Calculated properties

transition-state theory on r2SCAN+rVV10 (no better than guessing on published processes) gives the initial uptake of tetrakis(dimethylamido)hafnium after the inhibitor (dimethylamino)trimethylsilane (100 Pa; a full layer wherever it stays) on bare W(110) versus hydroxylated wurtzite ZnO(0001), with 5.6 bridging OH per nm² (precursor at 10 Pa) (remark: this method missed its lab check on sticking probabilities; first steps on ideal surfaces, not a film's selectivity; this approach missed its lab check on selectivity; uptake on W(110) may be too high) a log10 uptake rate on W(110) minus log10 uptake rate on ZnO at 350 °C of -11.3. LAK on r2SCAN geometries predicts that an O atom (bonded to 4 In; 3.58 Å from the defect) at interstitial H (charge -1; as a hydroxyl; nearest metals In at 2.4 Å, In at 2.5 Å, In at 2.6 Å, In at 2.8 Å and In at 3.1 Å) in amorphous In2O3 (remark: such values missed their lab check; a learned potential made the glass; the structure isn't a minimum in HSE06; metals trap two of the electrons, and in HSE06 such forms are almost never as stable as charge +1; includes a lasting rearrangement of the glass; the sign means little, as η is near 1) has an oxygen-17 quadrupolar coupling C_Q of -1.96 MHz. binary-encounter-Bethe (BEB) theory on Hartree-Fock orbitals with an ωB97M-V threshold gives gaseous TaO2H (name: hydridodioxotantalum) (remark: not checked against measurements; Hartree-Fock's electronic state may differ from DFT's) a maximum total ionisation cross section by electron impact of 7.56 Å² and an electron ionization (EI) cross-section peak energy of 85 eV. ωB97M-V//ωB97X-D3(BJ) predicts that bond cleavage in gaseous RhF2(NH2)⁻ yielding RhF(NH2)⁻ and a neutral F atom (remark: not checked against measurements) has a dissociation energy at 0 K of 4.16 eV. r2SCAN on r2SCAN+rVV10 geometries predicts that a suspended 5-cation-layer-thick membrane cut parallel to the (011) plane of polar orthorhombic HfO2 (Pmn2_1) (indexed on a 3.4 × 5.1 × 3.8 Å cell, bare, faces named by its polarization as cut) (remark: not checked against measurements) has a bulk energy difference ΔE, parent phase minus monoclinic (P21/c) phase of 125.0 meV per cation. HISS predicts that substitutional N at the O site in low-density amorphous InGaZnO4 (ρ = 5.24 g/cm³) (at an O site originally bonded to Ga at 1.84 Å, Ga at 1.84 Å, Zn at 2.04 Å, Fermi level at the conduction band minimum, against ½N2 and ½O2) (remark: a learned potential made the glass; not checked against measurements, and a related check on crystals missed; one site in one model) has a defect formation energy, q = +1 of 6.32 eV and a defect formation energy, q = -1 of 3.72 eV. HSE06-D3(BJ)//r2SCAN+rVV10 predicts that the reaction H2O → OH* + H* (dissociative adsorption) on bare α-quartz SiO2(0001), closed by siloxane bridges (1.44 nm² cell) (remark: one edge is a state of the slab's back) has a calculated band gap of the thin slab before the reaction step (surface states included) of 7.71 eV, a highest occupied orbital energy E_HOMO of the unreacted slab (vacuum level at zero) of -9.71 eV and a lowest unoccupied energy level of the starting slab with respect to vacuum of -2.00 eV. HSE06 on r2SCAN+rVV10 geometries gives orthorhombic antipolar HfO2 (space group No. 61, Pbca) containing gallium on 12.5% and niobium on 12.5% of its cation sites (stress-free, one quasi-random Hf24Ga4Nb4O64 cell) (remark: not checked against measurements) a relative energy with respect to the ferroelectric Pca2_1 phase of 26.7 meV per formula unit. r2SCAN+rVV10//rev-vdW-DF2 predicts that the reaction CH2CHCCH* → CH2CHCC* + H* on Ru(10-15) (remark: the same calculation in rev-vdW-DF2 missed its lab check) has a forward activation barrier from the adsorbed reactant of 0.18 eV and a transition-state level on the energy profile, with the gas-phase reactant as zero of -4.42 eV. r2SCAN+rVV10 predicts that a 3-monolayer-thick WS2 film stacked as AbA CaC AbA (sites lettered from the bottom, anions in capitals, doped by two symmetric gates, carriers at 300 K, atoms held fixed) (remark: not checked against measurements) has a fraction of carriers in layer 1 from the bottom at an electron density of 1×10¹³ cm⁻² of 0.26, a fraction of carriers in layer 2 from the bottom at an electron density of 1×10¹³ cm⁻² of 0.48, a fraction of carriers in layer 3 from the bottom at an electron density of 1×10¹³ cm⁻² of 0.26, a fraction of carriers in layer 1 from the bottom at an electron density of 3×10¹³ cm⁻² of 0.32, a fraction of carriers in layer 2 from the bottom at an electron density of 3×10¹³ cm⁻² of 0.35 and a fraction of carriers in layer 3 from the bottom at an electron density of 3×10¹³ cm⁻² of 0.32. scalar-relativistic r2SCAN predicts that an isolated pair of neutral Ne and Na atoms (lowest electronic state found, positive if the Na end is positive) has a dipole moment with the atoms 0.1 Å apart of 0.74 D, a dipole moment with the atoms 0.125 Å apart of -0.15 D, a dipole moment with the atoms 0.15 Å apart of -0.29 D, a dipole moment with the atoms 0.2 Å apart of -0.33 D, a dipole moment with the atoms 0.25 Å apart of -0.34 D and a dipole moment with the atoms 0.3 Å apart of 0.00 D. rev-vdW-DF2 gives Al(CH3CH(CH2)CH3)2Br adsorbed on Al/Sc-terminated Al3Sc(111) (remark: this method missed its lab check on binding energies) an adsorption Gibbs free energy ΔG_ads(T, p) at T = 200 °C and p = 10 Pa, harmonic approximation of -0.48 eV, an adsorption Gibbs free energy ΔG_ads(T, p) at T = 300 °C and p = 10 Pa, harmonic approximation of -0.17 eV and an adsorption Gibbs free energy ΔG_ads(T, p) at T = 400 °C and p = 10 Pa, harmonic approximation of 0.13 eV. scalar-relativistic ωB97M-V predicts that a two-atom system of uncharged Ga and Cs in free space (lowest electronic state found, relative to the separate atoms) (remark: not checked against measurements) has an interatomic potential at 2.2 Å of 2.412 eV, an interatomic potential at 2.4 Å of 0.940 eV, an interatomic potential at 2.6 Å of 0.147 eV and an interatomic potential at 2.8 Å of -0.249 eV. PBEsol + Kubo-Greenwood gives C atoms dispersed at random in the lattice interstices of nickel monoaluminide (space group Pm-3m, No. 221) (6.1 per 100 lattice sites, begun on the site that a DFT search chose, atoms at rest, averaged over directions) (remark: not checked against measurements; the interstitials may not be on their most stable site; another site could change it twofold or more; many interstitials left their starting site; a cell changed shape, which a film might not allow; not fully relaxed) an electrical resistivity in the T → 0 limit of 71.7 micro-ohm cm and a ρ_res/c (c = defect concentration) of 12 μΩ cm per % of sites. HSE06 gives the Σ13 (320)[001] symmetric tilt grain boundary in rutile TiO2 (remark: not checked against measurements; may depend on the cell's size) an excess energy of the grain boundary per unit area of 0.996 J/m^2. rev-vdW-DF2 predicts that the reaction hfac* + O* → CF3C(O)CC(CF3)O* + OH* on Cu(111) (hfac: hexafluoroacetylacetonate) has a C-H bond length in the transition state (breaking bond) of 1.35 Å, a TS H···O distance (bond formation) of 1.30 Å, an imaginary frequency of the transition state (magnitude, rigid slab) of 1216 cm^-1, a net Bader charge of the adsorbate at the transition state of -1.65 e and a ZPE correction to E_a,fwd of -0.16 eV. rev-vdW-DF2//r2SCAN+rVV10 gives the removal of one surface atom as AlBr3(g) on initially bare AlN(10-10) after substitution of 3.2 N per nm², each by 3 Br (0.93 nm² cell) (remark: not checked against measurements; a rebuilt layer, which a real surface needn't reach; an upper bound) a lowest removal energy found among the sites, with any ligands supplied by the surface of 2.63 eV. B2GP-PLYP-D3(BJ)//ωB97X-D3(BJ) gives gaseous MoO2H2 (name: dihydridodioxomolybdenum) (remark: not checked against measurements; spin-contaminated) a first vertical ionization energy of 12.52 eV. r2SCAN gives an O atom (bonded to 2 In and 1 Zn; 3.37 Å from the defect) at an O vacancy (charge 0; the missing O was bonded to 3 In; nearest metals In at 1.8 Å, In at 1.9 Å, In at 2.5 Å, In at 3.2 Å and Zn at 3.5 Å) in amorphous phase of In-Ga-Zn-O with 2:1:2 cation stoichiometry (remark: not checked against measurements; a learned potential made the glass; with the core hole its sign may differ) an initial-state O 1s core-level binding energy shift relative to the O average in the defect-free film of -0.53 eV and a defect-induced initial-state shift in the O 1s binding energy of the same atom of 0.06 eV. r2SCAN+rVV10 gives an F atom (bonded to Ti of the surface; one of 2 alike) of reacted F2 (split into 2 × F (on Ti)) on fully oxygen-covered TiN(111), with the O adatoms extending the N sublattice and a third of them carrying H (coverage 1.08 per nm²) (remark: an idealized termination; other products may be lower) an adsorbate–surface F–Ti bond length of 1.80 Å and a z − z(top heavy atom of the adsorbate-free surface) of 2.4 Å. r2SCAN gives an O atom (bonded to 1 In and 2 Ga at 1.84 to 2.23 Å) in amorphous phase of In-Ga-Zn-O with 4:2:3 cation stoichiometry (defect-free, quenched sample 4) (remark: such values missed their lab check; a learned potential made the glass; the sign means little, as η is near 1) an oxygen-17 quadrupolar coupling C_Q of 5.26 MHz and an EFG tensor asymmetry of 0.99. r2SCAN (VASP) predicts that substitutional N on the Si site at the (5,3) triple Shockley stacking fault on the (0001) plane in silicon carbide (space group P63mc, No. 186) (4H polytype, Zhdanov numbers counted towards the Si face, charge +1) (remark: not checked against measurements; uncertain by about 0.01 eV from the potential step across the fault) has an energy change on moving the guest from a bulk cubic site on its lower-energy side of the polar fault to the site nearest the fault plane (negative if bound) of 0.184 eV and an energy change on moving the guest from a bulk cubic site on its lower-energy side of the polar fault to the lowest-energy site near the fault (negative if bound) of 0.108 eV. r2SCAN+rVV10 gives the reaction AsH3(g) → AsH2* + H* (dissociative adsorption) at the two atoms of one dimer (bare As and bare As) on clean InAs(001)-β2(2×4) (the dimer is a top one, 2.96 nm² cell) (remark: this method missed its lab check on barriers; the saddle may be that of another motion) an E_a from an intermediate of 1.44 eV, a TS energy vs. separated reactants of 0.63 eV and a reverse reaction barrier measured from an intermediate of 1.45 eV. optB88-vdW//rev-vdW-DF2 gives the reaction CH3NH* → CH2NH* + H* on Ru/Si-terminated CsCl-type RuSi(110) (remark: the same calculation in rev-vdW-DF2 missed its lab check) a forward activation barrier from the adsorbed reactant of 1.05 eV.